When gaseous W(O)Me⁺ (triplet, cation of: methyloxotungsten) is calculated with PBE0-D3(BJ)//ωB97X-D3(BJ) (remark: the singlet is spin-contaminated, so the true gap is probably about twice this), the singlet energy relative to the triplet (without ZPE) is 0.36 eV.
When gaseous Ru(CO)(NH3) (name: ammine(carbonyl)ruthenium) is calculated with r2SCAN-D4//ωB97X-D3(BJ) (remark: the singlet is spin-contaminated, so the true gap is probably about twice this), the singlet energy relative to the triplet (without ZPE) is 0.36 eV.
We ran PBE0-D3(BJ)//ωB97X-D3(BJ) on gaseous WFCl3 (name: trichlorofluorotungsten) (remark: the singlet is spin-contaminated, so the true gap is probably about twice this) and found that its singlet energy relative to the triplet (without ZPE) is 0.33 eV.
We ran r2SCAN-D4//ωB97X-D3(BJ) on gaseous PtF5⁺ (triplet, cation of: platinum pentafluoride) (remark: the singlet is spin-contaminated, so the true gap is probably about twice this) and found that its singlet energy relative to the triplet (without ZPE) is 0.13 eV.
When gaseous Ru(acac)⁺ (triplet, cation of: (acetylacetonato)ruthenium) is calculated with B2GP-PLYP-D3(BJ)//ωB97X-D3(BJ) (remark: the singlet is spin-contaminated, so the true gap is probably about twice this), the singlet energy relative to the triplet (without ZPE) is 0.42 eV.
When gaseous Te(CF3)⁺ (triplet, cation of: (trifluoromethyl)tellurium) is calculated with r2SCAN-D4//ωB97X-D3(BJ) (remark: the singlet is spin-contaminated, so the true gap is probably about twice this), the singlet energy relative to the triplet (without ZPE) is 0.35 eV.
When gaseous Nb(NtBu)(OH) (name: (tert-butylimido)(hydroxo)niobium) is calculated with ωB97M-V//ωB97X-D3(BJ) (remark: the singlet is spin-contaminated, so the true gap may differ much; a ground state's spin is unsure), the singlet energy relative to the triplet (without ZPE) is 0.11 eV.
When gaseous NFBr⁻ (triplet, in loosely held pieces, anion of: bromofluoronitrogen) is calculated with PBE0-D3(BJ)//ωB97X-D3(BJ), the singlet energy relative to the triplet (without ZPE) is 0.40 eV.
When gaseous NiMe⁻ (triplet, anion of: methylnickel) is calculated with ωB97M-V//ωB97X-D3(BJ) (remark: the singlet is spin-contaminated, so the true gap is probably about twice this; a ground state's spin is unsure), the singlet energy relative to the triplet (without ZPE) is 0.13 eV.
We ran PBE0-D3(BJ)//ωB97X-D3(BJ) on gaseous Ru(C6H6) (name: (benzene)ruthenium) (remark: the singlet is spin-contaminated, so the true gap is probably about twice this) and found that its singlet energy relative to the triplet (without ZPE) is 0.36 eV.
We ran B2GP-PLYP-D3(BJ)//ωB97X-D3(BJ) on gaseous ReBr4⁺ (triplet, cation of: rhenium tetrabromide) (remark: the singlet is spin-contaminated, so the true gap is probably about twice this) and found that its singlet energy relative to the triplet (without ZPE) is 0.23 eV.
We ran PBE0-D3(BJ)//ωB97X-D3(BJ) on gaseous Co(CO)⁻ (triplet, anion of: carbonylcobalt) (remark: the singlet is spin-contaminated, so the true gap is probably about twice this) and found that its singlet energy relative to the triplet (without ZPE) is 0.26 eV.
We ran r2SCAN-D4//ωB97X-D3(BJ) on gaseous Ni(EtCp)H (name: (ethylcyclopentadienyl)hydridonickel) (remark: the singlet is spin-contaminated, so the true gap is probably about twice this) and found that its singlet energy relative to the triplet (without ZPE) is 0.31 eV.
When gaseous MoCl4(PMe3) (name: tetrachloro(trimethylphosphine)molybdenum) is calculated with PBE0-D3(BJ)//ωB97X-D3(BJ) (remark: the singlet is spin-contaminated, so the true gap is probably about twice this), the singlet energy relative to the triplet (without ZPE) is 0.35 eV.
We ran B2GP-PLYP-D3(BJ)//ωB97X-D3(BJ) on gaseous TiEtCl (name: chloro(ethyl)titanium) (remark: the singlet is spin-contaminated, so the true gap is probably about twice this) and found that its singlet energy relative to the triplet (without ZPE) is 0.40 eV.
We ran ωB97M-V//ωB97X-D3(BJ) on gaseous MoFCl4⁻ (triplet, anion of: tetrachlorofluoromolybdenum) (remark: the singlet is spin-contaminated, so the true gap is probably about twice this) and found that its singlet energy relative to the triplet (without ZPE) is 0.33 eV.